Computed values

Q: What does PW91 give for Ba2SeS (#123) (remark: doubtful: it includes the strain energy of another functional's geometry)?
A: The alloy formation enthalpy from the Fm-3m parent compounds BaS and BaSe is 12.22 meV atom⁻¹.